Computed values

At the HSE level, a substitutional tantalum impurity at the titanium site (Ta_{Ti}) in rutile titanium dioxide [P42/mnm] (charge 0, spin 1/2, about C2v symmetry, nucleus: Ti with 6 O at 1.93 to 2.00 Å, 3.56 Å from the atom with the most spin, mean of 2 alike) (remark: hardly checked against measurements for such a metal; the defect's images may have set the spin's place; much of the isotropic part may be the PAW potential's error; the orbital term is left out, and may be large) shows an A_iso(⁴⁷Ti) of -2.53 MHz.
At the DD-PBE0 on HSE06 geometries level, the titanium-oxygen pair (Ti_{Al}–O_{N}) in wurtzite aluminum nitride (charge 0, spin 1, about Cs symmetry, nucleus: Ti with 3 N at 2.06 to 2.14 Å and 1 O at 2.16 Å, part of the defect and with the most spin) (remark: transition-metal guests' couplings missed their lab check; much of the isotropic part may be the PAW potential's error; the orbital term is left out, and may be large) shows an A_iso(⁴⁷Ti) of 32.7 MHz.
According to DD-PBE0 on HSE06 geometries, the titanium-scandium pair (Ti_{Mg}–Sc_{Mg}) in B1 magnesium oxide (charge +1, spin 1, about C2v symmetry, nucleus: Ti with 6 O at 2.13 to 2.16 Å, part of the defect and with the most spin) (remark: transition-metal guests' couplings missed their lab check; much of the isotropic part may be the PAW potential's error; the orbital term is left out, and may be large) has an A_iso(⁴⁷Ti) of 38.0 MHz.
At the r2SCAN on HSE06 geometries level, Re on Ti's site in tetragonal SrTiO3 [I4/mcm] (charge +2, spin 1/2, about C1 symmetry, nucleus: Ti with 6 O at 1.89 to 2.01 Å, 3.95 Å from the atom with the most spin) (remark: hardly checked against measurements for such a metal; some of the distortion may be the host's own; in a test radical the isotropic part was over 25% off the all-electron value) shows an A_iso(⁴⁷Ti) of 1.09 MHz and a ⁴⁷Ti anisotropic hyperfine coupling b (A∥ = a + 2b) of 0.39 MHz.
According to HSE, the titanium-aluminum pair (Ti_{Hf}–Al_{Hf}) in monoclinic hafnium oxide (charge 0, spin 1/2, about C1 symmetry, nucleus: Ti with 7 O at 1.89 to 2.31 Å, part of the defect, 2.24 Å from the atom with the most spin) (remark: transition-metal guests' couplings missed their lab check; a lower, rearranged state exists) has an A_iso(⁴⁷Ti) of 2.30 MHz and a ⁴⁷Ti anisotropic hyperfine coupling b (A∥ = a + 2b) of -0.11 MHz.
At the HSE level, S on C's site next to Ti on Si's site in 4H-SiC [P63mc] (4H polytype, charge +1, spin 1/2, on the quasi-cubic site of C and the quasi-cubic site of Si, about Cs symmetry, nucleus: Ti with 4 C at 1.97 to 2.40 Å, 1 S at 2.39 Å and 1 Si at 2.64 Å, part of the defect and with the most spin) (remark: transition-metal guests' couplings missed their lab check; not fully relaxed; much of the isotropic part may be the PAW potential's error; the orbital term is left out, and may be large) shows an A_iso(⁴⁷Ti) of 33.9 MHz.